| crystal | symmetry | system | functional | ρ₀λ product along a (constant mean free path approximation) [×10⁻¹⁶ Ω m²] | resistivity–mean free path product for transport along c, constant-λ approximation [×10⁻¹⁶ Ω m²] | ρ0λ from the directionally averaged conductivity in the constant-mean-free-path approximation [×10⁻¹⁶ Ω m²] |
|---|---|---|---|---|---|---|
| CuLi₂P | P6₃/mmc, no. 194 | after r2SCAN structural relaxation | DFT-PBEsol | 30.8 | 101 | 40.1 |